Calculated properties

Task: estimate the PBEsol result for wurtzite AlN with B on 8.33% of the cation sites (stress-free, one quasi-random Al44B4N48 cell, single domain) (remark: not checked against measurements).
Answer: piezoelectric constant e33 1.51 C/m², piezoelectric constant e31 -0.60 C/m², piezoelectric constant e15 -0.29 C/m² and piezoelectric constant e31,f of a clamped film -1.06 C/m²

Task: estimate the PBEsol result for polar o-HfO$_{2}$ with 12.5% of the cations replaced by Ti (biaxially strained (-2%) (111) film, one Hf$_{28}$Ti$_{4}$O$_{64}$ special quasi-random supercell, monodomain state, direction 1 the long axis and direction 3 the polar axis, with P measured from fluorite) (remark: not checked against measurements).
Answer: piezoelectric constant e33 -1.67 C/m², piezoelectric constant e31 -1.60 C/m², piezoelectric constant e32 -1.70 C/m², piezoelectric constant e15 -0.26 C/m² and piezoelectric constant e24 0.86 C/m²

Task: estimate the r2SCAN+rVV10 result for lutetium-doped wurtzite GaN (8.33% of cation sites) (film orientation (0001), -2% biaxial strain, single quasi-random Ga$_{44}$Lu$_{4}$N$_{48}$ supercell, mono-domain) (remark: not checked against measurements).
Answer: piezoelectric constant e33 0.67 C/m², piezoelectric constant e31 -0.62 C/m², piezoelectric constant e15 -0.42 C/m² and piezoelectric constant e31,f of a clamped film -0.83 C/m²

Q: What does PBEsol give for wurtzite GaN with Ca on 16.7% of the cation sites and Ge on 16.7% of the cation sites (stress-free, one quasi-random Ga32Ca8Ge8N48 cell, single domain) (remark: not checked against measurements)?
A: The piezoelectric constant e33 is 0.84 C/m², the piezoelectric constant e31 is -0.44 C/m², the piezoelectric constant e15 is -0.31 C/m² and the piezoelectric constant e31,f of a clamped film is -0.74 C/m².

Q: What does r2SCAN give for cation-codoped polar orthorhombic ZrO$_{2}$ containing La (6.25% of cation sites) and Nb (6.25% of cation sites) (biaxially strained (-2%) (001) film, one Zr$_{28}$La$_{2}$Nb$_{2}$O$_{64}$ special quasi-random supercell, monodomain state, direction 1 the long axis and direction 3 the polar axis, with P measured from fluorite) (remark: not checked against measurements)?
A: The piezoelectric constant e33 is -1.04 C/m², the piezoelectric constant e31 is -1.24 C/m², the piezoelectric constant e32 is -1.84 C/m², the piezoelectric constant e15 is -0.09 C/m² and the piezoelectric constant e24 is 1.00 C/m².

Task: estimate the r2SCAN+rVV10 result for boron-doped wurtzite GaN (25% of cation sites) (unstressed single-domain crystal, disorder represented by a single Ga$_{36}$B$_{12}$N$_{48}$ quasirandom cell) (remark: not checked against measurements).
Answer: piezoelectric constant e33 -0.01 C/m², piezoelectric constant e31 -0.38 C/m², piezoelectric constant e15 -0.18 C/m² and piezoelectric constant e31,f of a clamped film -0.37 C/m²

Task: estimate the r2SCAN result for polar orthorhombic (Pca21) ZrO2 with Ge on 6.25% of the cation sites ((111) film at +2% biaxial strain, one quasi-random Zr30Ge2O64 cell, single domain, axis 1 the long one and 3 along the polarization as counted from fluorite) (remark: not checked against measurements; the polar phase is strongly distorted).
Answer: piezoelectric constant e33 -2.18 C/m², piezoelectric constant e31 -3.36 C/m², piezoelectric constant e32 -2.56 C/m², piezoelectric constant e15 -0.52 C/m² and piezoelectric constant e24 1.03 C/m²

Q: What does PBEsol give for indium-doped wurtzite GaN (8.33% of cation sites) (film orientation (0001), -2% biaxial strain, single quasi-random Ga$_{44}$In$_{4}$N$_{48}$ supercell, mono-domain) (remark: not checked against measurements)?
A: The piezoelectric constant e33 is 0.58 C/m², the piezoelectric constant e31 is -0.64 C/m², the piezoelectric constant e15 is -0.41 C/m² and the piezoelectric constant e31,f of a clamped film is -0.79 C/m².

Task: estimate the LDA result for polar orthorhombic (Pca21) HfO$_{2}$ with Al on 6.25% of the cation sites and compensating vacancies on 1.56% of the O sites (biaxially strained (-2%) (111) film, one Hf$_{30}$Al$_{2}$O$_{63}$ special quasi-random supercell, monodomain state, direction 1 the long axis and direction 3 the polar axis, with P measured from fluorite) (remark: not checked against measurements; the polar phase is strongly distorted).
Answer: piezoelectric constant e33 -0.95 C/m², piezoelectric constant e31 1.80 C/m², piezoelectric constant e32 -1.75 C/m², piezoelectric constant e15 0.32 C/m² and piezoelectric constant e24 3.63 C/m²

Task: estimate the r2SCAN+rVV10 result for polar orthorhombic (Pca21) ZrO2 with Se on 1.56% of the anion sites (fully relaxed (zero stress), Zr$_{32}$O$_{63}$Se supercell, single ferroelectric domain, Voigt axes 1 ∥ long lattice vector and 3 ∥ P counted from fluorite) (remark: not checked against measurements).
Answer: piezoelectric constant e33 -1.68 C/m², piezoelectric constant e31 -1.68 C/m², piezoelectric constant e32 -1.94 C/m², piezoelectric constant e15 -0.27 C/m² and piezoelectric constant e24 0.75 C/m²

Q: What does r2SCAN give for cation-codoped polar orthorhombic Hf$_{0.5}$Zr$_{0.5}$O$_{2}$ containing Y (12.5% of cation sites) and Nb (12.5% of cation sites) (mechanically free, single Hf$_{12}$Zr$_{12}$Y$_{4}$Nb$_{4}$O$_{64}$ SQS, monodomain, long axis as 1, polarization as 3, sign of P taken from the fluorite reference) (remark: not checked against measurements)?
A: The piezoelectric constant e33 is -1.76 C/m², the piezoelectric constant e31 is -2.69 C/m², the piezoelectric constant e32 is -2.06 C/m², the piezoelectric constant e15 is -0.41 C/m² and the piezoelectric constant e24 is 0.77 C/m².

Task: estimate the r2SCAN+rVV10 result for Ca and Ta co-doped wurtzite AlN (16.7% and 8.33% of cation sites, respectively) (unstressed single-domain crystal, disorder represented by a single Al$_{36}$Ca$_{8}$Ta$_{4}$N$_{48}$ quasirandom cell) (remark: not checked against measurements).
Answer: piezoelectric constant e33 1.65 C/m², piezoelectric constant e31 -0.54 C/m², piezoelectric constant e15 -0.40 C/m² and piezoelectric constant e31,f of a clamped film -1.29 C/m²

Q: What does LDA give for yttrium-doped wurtzite Al$_{0.67}$Sc$_{0.33}$N (16.7% of cation sites) (film orientation (0001), +2% biaxial strain, single quasi-random Al$_{24}$Sc$_{16}$Y$_{8}$N$_{48}$ supercell, mono-domain) (remark: not checked against measurements)?
A: The piezoelectric constant e33 is 4.24 C/m², the piezoelectric constant e31 is -0.92 C/m², the piezoelectric constant e15 is -0.13 C/m² and the piezoelectric constant e31,f of a clamped film is -5.16 C/m².

Q: What does HSE06 give for wurtzite AlN with hafnium substituted on 12.5% of cation sites and a compensating cation-vacancy concentration of 4.17% of cation sites (unstressed single-domain crystal, disorder represented by a single Al$_{40}$Hf$_{6}$N$_{48}$ quasirandom cell) (remark: not checked against measurements)?
A: The piezoelectric constant e33 is 2.45 C/m², the piezoelectric constant e31 is -0.58 C/m², the piezoelectric constant e15 is -0.25 C/m² and the piezoelectric constant e31,f of a clamped film is -1.67 C/m².

Task: estimate the LDA result for AlN in the wurtzite structure ((0001) film, +1% biaxial strain, single-domain) (remark: not checked against measurements).
Answer: piezoelectric constant e33 1.84 C/m², piezoelectric constant e31 -0.61 C/m², piezoelectric constant e15 -0.30 C/m² and piezoelectric constant e31,f of a clamped film -1.22 C/m²

Task: estimate the PBEsol result for polar orthorhombic (Pca21) HfO2 with Al on 6.25% of the cation sites, compensating vacancies on 1.56% of the O sites and uncompensated vacancies on 1.56% of the O sites (stress-free, one quasi-random Hf30Al2O62 cell, single domain, axis 1 the long one and 3 along the polarization as counted from fluorite) (remark: not checked against measurements).
Answer: piezoelectric constant e33 -1.35 C/m², piezoelectric constant e31 -1.71 C/m², piezoelectric constant e32 -1.31 C/m², piezoelectric constant e15 -0.39 C/m² and piezoelectric constant e24 0.78 C/m²